Calculated properties

ZnInGaO4 (zinc indium gallium oxide) (R3m, No. 160), Ce(In), ordered structure, +1 charge state / r²SCAN / on-site force constant of Ce along the softest direction: 11.4 eV/Å² / middle eigenvalue of the on-site force-constant matrix of Ce: 22.0 eV/Å² / on-site IFC of Ce (stiffest axis): 22.0 eV/Å²